Computed values

With hybrid DFT (HSE06), we obtain for LiMgH3 (space group R3c) a mean atomic volume of 9 Å³ per atom. Calculations on C11b Cr2Al (space group I4/mmm) (biaxially strained by +1.6% in the (110) plane) with HISS yield a mean atomic volume of 12 Å³ per atom. With DFT-PBEsol, we obtain for LiSr2AsO (space group P4/mmm) an elastic stiffness constant C44 of 44.48 GPa, a νH of 0.195, a longitudinal acoustic velocity (polycrystalline average) of 5.125 km/s, a vt (polycrystal) of 3.156 km/s and a Debye temperature from elastic constants of 378.4 K. With PET-OMat-S+D3(BJ) (machine-learned potential), we obtain for InGaS2 (space group R3m) (+0.5% uniaxial strain along [0001]) a lowest zone-centre optic mode frequency (negative when imaginary) of 22.30 cm^-1. With HSE03, we obtain for CaNiGeSi2 (space group I4mm) an electronic density of states near the Fermi level (within about 0.2 eV) of 0.249 states/eV per atom. Calculations on zinc zirconate (space group R-3) with PET-OMat-S (machine-learned potential) yield a lowest zone-centre optic mode frequency (negative when imaginary) of 112.4 cm^-1, a lattice thermal conductivity (κxx + κyy + κzz)/3 at 300 K of 3.257 W m-1 K-1, a κph(300 K) perpendicular to the c axis of 3.487 W m-1 K-1, a c-axis lattice thermal conductivity at 300 K of 2.797 W m-1 K-1 and an average lattice thermal conductivity of the isotopically pure crystal at 300 K of 3.273 W m-1 K-1. Calculations on Ba2SrGa2 (space group P-3m1) with MACE-MPA-0 (machine-learned potential) yield a Voigt–Reuss–Hill shear modulus of 10.04 GPa, a Hill-averaged Young's modulus of 24.65 GPa, an elastic stiffness constant C11 of 35.64 GPa, an elastic stiffness constant C12 of 15.13 GPa, an elastic stiffness constant C13 of 7.75 GPa and an elastic stiffness constant C33 of 16.53 GPa. With hybrid DFT (HSE06), we obtain for SrCo2In2 (space group I4/mmm) a lowest zone-centre optic mode frequency (negative when imaginary) of 44.98 cm^-1.